Computed values

crystal, symmetry, case, theory, remark, "effective phonon energy ħΩ in charge state +1, along the +1/0 configuration coordinate [meV]", "Franck–Condon energy E_FC in final charge state 0, from the ground-state geometry of initial charge state +1 [eV]", Huang–Rhys S of the final charge state 0 after a vertical transition at the geometry of charge state +1, "effective phonon energy ħΩ in charge state 0, along the +1/0 configuration coordinate [meV]", emission FWHM at 0 K for electron capture in charge state +1 [eV]
monoclinic HfO2, P21/c, "Cu on Hf's site, net spin 2 μB at charge +1 and 1 μB at charge 0", HSE06, the same atoms are lower as another defect; the spin is unsure; such values missed their lab check, 24, 1.04, 31, 28, 0.47